{"formula": "a-InGaZnO4 at a low density of 5.53 g/cm³", "case": "Ga atom (bonded to 5 O at 1.89 to 2.10 Å), undefected host, quenched structure no. 1", "xc": "HSE06 on r2SCAN geometries", "remark": "such values missed their lab check; a learned potential made the glass", "NQCC C_Q for Ga-71 [MHz]": 12.5}